Calculated properties

SrLaNiO4 [I4mm, No. 107], (100) surface, 9.5 Å thick film / hybrid DFT (HSE06) (remark: doubtful) / spin polarisation near the Fermi level: 100 %
CaRuFeSi2 [I-4m2, No. 119], neutral Ru monovacancy, supercell of 25 atoms / hybrid DFT (HSE06) / spin polarisation near the Fermi level: 2.34 % / net spin magnetisation per cell: 11.96 Bohr magnetons / maximum spin magnetic moment on a single atom: 2.780 Bohr magnetons